{"compound": "gallium phosphide (GaP)", "system": "defect pair of an interstitial H atom and O replacing P, charge +1, spin 1/2, about Cs symmetry, nucleus: P with 4 Ga at 2.35 to 2.36 Å, 5.82 Å from the atom with the most spin, mean of 2 alike", "method": "r²SCAN on HSE06 geometries", "remark": "this charge is never the stable one; the isotropic part lacks core polarization", "isotropic ³¹P hyperfine coupling a [MHz]": 40.5, "axial ³¹P hyperfine coupling b (A∥ = a + 2b) [MHz]": 5.94}
{"compound": "zinc-blende InP", "space_group": "F-43m", "system": "S on P's site next to a vacancy of P, charge +1, spin 1/2, about C1 symmetry, nucleus: P with 4 In at 2.55 to 2.57 Å, 2.57 Å from the atom with the most spin", "method": "PBEsol on HSE06 geometries", "remark": "this charge is never the stable one; the isotropic part lacks core polarization; in a test radical the isotropic part was over 25% off the all-electron value", "isotropic ³¹P hyperfine coupling a [MHz]": 113, "axial ³¹P hyperfine coupling b (A∥ = a + 2b) [MHz]": 16.5}
{"compound": "4H-silicon carbide", "space_group": "P6₃mc", "system": "defect pair of Ti replacing Si and P replacing Si, 4H polytype, charge 0, spin 1/2, on the quasi-cubic site of Si and the quasi-cubic site of Si, about C1 symmetry, nucleus: P with 4 C at 1.75 to 1.83 Å, part of the defect, 3.16 Å from the atom with the most spin", "method": "PBEsol on HSE06 geometries", "remark": "the isotropic part lacks core polarization; in a test radical the isotropic part was over 25% off the all-electron value", "isotropic ³¹P hyperfine coupling a [MHz]": 251, "axial ³¹P hyperfine coupling b (A∥ = a + 2b) [MHz]": 4.55}
{"compound": "sinoite (disilicon dinitride oxide)", "system": "defect pair of P replacing Si and F replacing O, charge +1, spin 1/2, about C1 symmetry, nucleus: P with 3 N at 1.64 to 1.65 Å, part of the defect and with the most spin", "method": "HSE06 hybrid DFT", "remark": "the isotropic part lacks core polarization", "isotropic ³¹P hyperfine coupling a [MHz]": 1827, "axial ³¹P hyperfine coupling b (A∥ = a + 2b) [MHz]": 180}